DFT results

cubic elemental rhodium (Fm3̄m, no. 225) was studied in PBEsol + transition-state theory with r2SCAN vibrations (remark: the same calculation in r2SCAN missed its lab check on diffusion in compounds, but not in pure metals), where its E_a of the net-transport (non-tracer) diffusivity of Rh at 300 °C equals 4.08 eV, its log10 D_Rh (cm²/s) at 100 °C, net transport, not tracer equals -54.8, its log10 D_Rh (cm²/s) at 300 °C, net transport, not tracer equals -35.6 and its log10 D_Rh (cm²/s) at 400 °C, net transport, not tracer equals -30.3.
cubic rhodium monosilicide (P2₁3, no. 198) (at stoichiometry) was studied in r2SCAN + transition-state theory with r2SCAN vibrations (remark: this method missed its lab check on diffusion in compounds; a lower path may exist), where its E_a of the net-transport (non-tracer) diffusivity of Rh at 300 °C equals 3.41 eV, its log10 D_Rh (cm²/s) at 100 °C, net transport, not tracer equals -46.1, its log10 D_Rh (cm²/s) at 300 °C, net transport, not tracer equals -30.0, its log10 D_Rh (cm²/s) at 400 °C, net transport, not tracer equals -25.5, its pre-exponential term D_0 of Rh diffusion (net transport, not tracer) equals 1 cm²/s and its activation volume ΔV* of the net-transport diffusion coefficient of Rh (not the tracer coefficient) equals 1.52 atomic volumes.